DFT results

Crystal & Case & Method & Mean length of its Cu-Cu bonds to the surface (before the kick) [Å] & Mean length of its Cl-Cu bonds to the surface (before the kick) [Å] & Cu-Cl bond length within the group (before the kick) [Å] & Summed Bader atomic charges of the moiety before the momentum kick [e] & Atoms-in-molecules (AIM) charge on the kicked Cu before the impulse [e] & Mean Bader charge ⟨q_Cu⟩ of its bonding partners before the recoil [e] \\
\hline
Cl/Cu(111) at a coverage of 1.5 atoms/nm² & recoil ejection of CuCl from the surface, kick along the outward normal to the group CuCl as a whole with ligands that it shared with its neighbours, which has 9 Cu-Cu and 2 Cl-Cu bonds to the surface and whose Cu lies 1.84 Å below the highest atom, 0.66 nm² cell at 0 K & DFT (r2SCAN) & 2.54 & 2.37 & 2.38 & -0.42 & 0.13 & 0.03 \\